Calculated properties

| crystal | space group | case | functional | remark | result |
|---|---|---|---|---|---|
| reaction RuCl2(CO)3* + Si* → RuCl(CO)3* + SiCl* on Ru(0001) precovered with 12.6 Si per nm² | - | surface cell area 1.59 nm² | RPBE//rev-vdW-DF2 | the surface itself rearranges; an adsorbed state may be short-lived; it may split as it lands; the layer has a lower arrangement that the search missed; the barrier may be far too high, as the path may not begin at the reactant's lowest pose; the search may have missed a lower arrangement of the layer | activation energy relative to the separately adsorbed reactants 0.96 eV |
| reaction RhF6* → RhF5* + F* on Si-terminated MnP-type RhSi(011) (axes b < a < c) precovered with 10.1 F per nm² | - | surface cell area 1.58 nm² | rev-vdW-DF2 | this method missed its lab check on clean surfaces' barriers; the layer has a lower arrangement that the search missed; the saddle has no imaginary mode on a rigid slab; a structure isn't fully relaxed; the surface itself rearranges; the layer rearranges into a higher form than its reference, and a lower one may exist; may include a further rebuilding of the surface; any barrier to entering the layer is left out | TS energy vs. gas-phase reactant -5.08 eV |
| anatase-type TiO2 with Ti-site co-doping by 1 Bi and 1 Ta per 16 formula units | - | most stable configuration found, cell and ions fully relaxed, P1 symmetry, ideal anatase axes (a ≤ b), single-domain response at fixed strain, T = 0 K | GGA-PBEsol | the same calculation in r2SCAN+rVV10 missed its lab check; the cell is polar, so this may be a frozen ferroelectric's response | large-signal εr (E ∥ b, ±1 MV/cm) 63.1; induced polarization ΔPb at 1 MV/cm (E ∥ b, polarity with the weaker response) 5.19 μC cm⁻²; energy storage density at 1 MV/cm along b, in the stiffer direction 2.57 J/cm³; induced polarization along b at 1 MV/cm for the field polarity with the larger response 5.81 μC cm⁻²; dielectric energy density at 1 MV/cm applied in the more easily polarised sense of the b axis 3.07 J/cm³ |
| amorphous oxide of Ga and Zn in the atomic ratio 1:2 | - | O atom (bonded to 1 Ga and 2 Zn at 1.83 to 2.06 Å), defect-free, melt-quenched sample 5 | LAK on r2SCAN geometries | such values missed their lab check; a learned potential made the glass | ¹⁷O quadrupolar coupling constant C_Q 3.80 MHz |
| CoAl (cobalt aluminide) | Pm-3m | freestanding nanowire (growth direction [100], diameter 2.11 nm), wire stoichiometry Al44Co44, 88 atoms in the 1D unit cell | GGA-PBEsol | not checked against measurements | per-atom excess energy E_exc vs. bulk (0 K) 0.376 eV/atom; excess energy normalized by the nominal surface area at 0 K 2.83 J m⁻² |
| Pd2 supported on 4H-SiC(0001) with one H bonded to every surface Si atom | - | most stable isomer identified, with any surface reaction | rev-vdW-DF2 | the same calculation in r2SCAN+rVV10 missed its lab check; it reacts with the surface, and a lower structure may well be missing | average adatom–adatom binding energy per atom of the cluster, isolated-adatom reference (positive = attractive) 0.50 eV; ΔE per atom relative to bulk metal 1.09 eV; cohesive energy per atom of the adsorbed cluster, including its bonding to the surface, vs. free atoms (positive = bound) 2.94 eV |
| diamond (carbon) | - | O-S pair (O_C–S_C), charge +1, spin 1/2, about Cs symmetry, nucleus: C with 3 C at 1.48 to 1.50 Å, with the most spin | r2SCAN on HSE06 geometries | - | net unpaired spin inside the atomic Voronoi polyhedron 0.660 electrons |
| Ge (germanium) | Fd-3m | O interstitial at the 90° Shockley partial dislocation, Burgers vector 1/6⟨112⟩, line along ⟨110⟩, glide plane (111), core structure: glide set, with the single-period reconstruction, one defect per 16.1 Å of line | r²SCAN | this method missed its lab check in Si | defect–dislocation interaction energy, attraction counted as positive, Fermi energy 0.02 eV above the valence band edge 0.90 eV; defect–dislocation interaction energy, attraction counted as positive, Fermi energy 0.25 eV above the valence band edge 0.90 eV |